Simulation summary

HgZn5Se6 in #1 by DFT (PBEsol) → calculated widest gap near the Fermi level 0.641 eV, calculated gap between filled and empty levels 0.641 eV
BaPbHf2O6 in #38 by r2SCAN+rVV10 → calculated widest gap near the Fermi level 4.214 eV, calculated gap between filled and empty levels 4.214 eV